DFT-LDA run on rhombohedral Bi3 Sb1 Ti4 (R3, rhombohedral) finished: density of states within about 0.4 eV of the Fermi energy = 0.737 states/eV per atom